Calculated properties

revPBE run on NbWTi2O8 [Immm, orthorhombic] (remark: doubtful: it includes the strain energy of another functional's geometry) finished: excess enthalpy over a mechanical mixture of Cmmm WTiO4 and Cmmm NbTiO4 = -1.221 meV/atom